alpha-W2La2O9, Hf_La (site 2 of 2), 1-in-4 replacement
functional: SOGGA
computed width of the largest electronic gap close to EF: 2.922 eV
computed energy of the lowest unoccupied state relative to the highest occupied state: 0.281 eV

B4C in No. 8
functional: r²SCAN
computed width of the largest electronic gap close to EF: 3.217 eV
computed energy of the lowest unoccupied state relative to the highest occupied state: 3.217 eV
experiment: B4C (R-3m): band gap 2.09 eV (optical measurements)

Al4CO4 in Cmc21, Li substituting for Al (site 2 of 3), 1 in 24
functional: HSE
computed width of the largest electronic gap close to EF: 3.743 eV
computed energy of the lowest unoccupied state relative to the highest occupied state: 1.252 eV

CdZnSeTe in I212121, Sb substituting for Zn, 1 in 8
functional: r²SCAN
computed width of the largest electronic gap close to EF: 0.913 eV
computed energy of the lowest unoccupied state relative to the highest occupied state: 0.000 eV